With GGA-PBEsol, we obtain for zinc blende Al0.67Sc0.33N with Si on 2.08% of the cation sites and C on 2.08% of the anion sites (stress-free, one quasi-random Al31Sc16SiCN47 cell) (remark: not checked against measurements) a lattice parameter a of 4.532 angstrom.
Calculations on polar orthorhombic (Pca21) Hf0.5Zr0.5O2 with Sr on 6.25% of the cation sites and W on 6.25% of the cation sites (stress-free, one quasi-random Hf14Zr14Sr2W2O64 cell) with r²SCAN (remark: not checked against measurements) yield a lattice parameter a of 5.288 angstrom, a unit-cell parameter b of 5.084 angstrom and a cell length c of 5.110 angstrom.
Calculations on rock salt AlN with Li on 16.7% of the cation sites and Ta on 16.7% of the cation sites (stress-free, one quasi-random Al32Li8Ta8N48 cell) with r²SCAN (remark: not checked against measurements) yield a lattice parameter a of 4.143 angstrom.
Calculations on polar orthorhombic (Pca21) ZrO₂ with Ho on 12.5% of the cation sites and compensating vacancies on 3.12% of the O sites (0 GPa, Zr₂₈Ho₄O₆₂ quasirandom supercell, single configuration) with GGA-PBEsol (remark: not checked against measurements; a more distorted form of the stress-free polar phase is lower) yield a lattice parameter a of 5.270 angstrom, a unit-cell parameter b of 5.090 angstrom and a cell length c of 5.139 angstrom.
With LDA, we obtain for layered hexagonal (held flat) AlN with Ga on 16.7% of the cation sites and Gd on 16.7% of the cation sites (stress-free, one quasi-random Al32Ga8Gd8N48 cell) (remark: not checked against measurements) a lattice parameter a of 3.413 angstrom and a cell length c of 4.366 angstrom.
Calculations on zinc blende Al0.75Sc0.25N with C on 2.08% of the anion sites and O on 2.08% of the anion sites (0 GPa, Al₃₆Sc₁₂CN₄₆O quasirandom supercell, single configuration) with r²SCAN+rVV10 (remark: not checked against measurements) yield a lattice parameter a of 4.493 angstrom.
With r²SCAN+rVV10, we obtain for layered hexagonal (held flat) AlN with Be on 25% of the cation sites and Hf on 25% of the cation sites (stress-free, one quasi-random Al24Be12Hf12N48 cell) (remark: not checked against measurements) a lattice parameter a of 3.328 angstrom and a cell length c of 4.370 angstrom.
Calculations on zinc blende GaN with Ca on 12.5% of the cation sites and Ge on 12.5% of the cation sites (stress-free, one quasi-random Ga36Ca6Ge6N48 cell) with GGA-PBEsol (remark: not checked against measurements) yield a lattice parameter a of 4.578 angstrom.
Calculations on zinc blende GaN with Li on 12.5% of the cation sites and Ta on 12.5% of the cation sites (stress-free, one quasi-random Ga36Li6Ta6N48 cell) with LDA (remark: not checked against measurements) yield a lattice parameter a of 4.503 angstrom.
Calculations on layered hexagonal (held flat) GaN with Ca on 16.7% of the cation sites and Ti on 16.7% of the cation sites (clamped to the wurtzite phase's (0001) plane at 0% biaxial strain, one quasi-random Ga32Ca8Ti8N48 cell) with LDA (remark: not checked against measurements) yield a lattice parameter a of 3.270 angstrom and a cell length c of 4.820 angstrom.
Calculations on rutile TiO₂ with 2 Ga_Ti and 1 V_O per 8-f.u. cell (lowest-energy configuration found, (110) film epitaxially strained to RuO₂, space group P1, axes of the ideal rutile cell with a ≤ b) with GGA-PBEsol (remark: not checked against measurements; for one orientation of the dopants; the film keeps a shear from its dopants' order) yield a lattice parameter a of 4.496 angstrom, a b lattice parameter of 4.507 angstrom and a unit-cell dimension c of 3.094 angstrom.